Calculated properties

Within HSE06 hybrid DFT, Sc2TiN3 in I4/mmm is found to have a calculated bandgap energy of 0.00 eV.
intermetallic MnNi<sub>5</sub>Cu<sub>2</sub> in No. 139 was studied in r2SCAN-L, where its average DOS within approximately ±0.2 eV of the Fermi level equals 0.703 states/eV per atom, its spin polarization near the Fermi level equals -29.96 % and its max. atomic spin moment m<sub>s</sub> equals 3.340 Bohr magnetons.
intermetallic CoPt<sub>3</sub>Al<sub>12</sub> in No. 123 was studied in PBEsol+DMFT, where its long-time d-shell moment in the paramagnet (maximum over sites) equals 0.175 Bohr magnetons, its largest equal-time local magnetic moment of any d shell equals 1.376 Bohr magnetons and its quasiparticle mass enhancement factor m*/m<sub>b</sub> equals 1.070.
Within r2SCAN meta-GGA, niobium titanium nitride (Nb<sub>2</sub>Ti<sub>3</sub>N<sub>5</sub>) in No. 187 is found to have a V/N of 10.3 Å³/atom.